Within r2SCAN with HSE06 band edges + a polaron self-interaction correction, Ba on Mg's site in MgAl2O4 spinel (space group Fd-3m) (remark: such peaks were too low in GaN) is found to have a photoluminescence peak energy for radiative recombination of a conduction-band electron with the defect in charge state +1 of 4.54 eV.
A Cr-on-Al substitution in wurtzite aluminum nitride (space group P6₃mc) was studied in r2SCAN with HSE06 band edges (remark: such peaks were too low in GaN; this method missed its lab check on levels), where its emission maximum assuming radiative hole capture by a center of charge 0 equals 2.12 eV.
Within r2SCAN with HSE06 band edges, As on Zr's site in ZrO2 (space group Pca21) (remark: such peaks were too low in GaN; this method missed its lab check on levels) is found to have an emission maximum assuming radiative hole capture by a center of charge 0 of 1.17 eV.
Within r2SCAN with HSE06 band edges, a H interstitial defect in rutile magnesium fluoride (remark: such peaks were too low in GaN) is found to have an emission maximum assuming radiative hole capture by a center of charge -1 of 3.64 eV.
A C interstitial defect in HZO (space group Cmmm) was studied in r2SCAN with HSE06 band edges (remark: a lower state may be missing; such peaks were too low in GaN), where its emission maximum assuming radiative hole capture by a center of charge 0 equals 1.57 eV.
P on Zn's site in zinc-blende ZnSe (space group F-43m) was studied in r2SCAN with HSE06 band edges (remark: such peaks were too low in GaN), where its emission maximum assuming radiative hole capture by a center of charge 0 equals 0.68 eV.
A N interstitial defect in hafnia (space group Pca2₁) was studied in r2SCAN with HSE06 band edges (remark: a lower state may be missing; such peaks were too low in GaN), where its photoluminescence peak energy for radiative recombination of a conduction-band electron with the defect in charge state 0 equals 2.13 eV.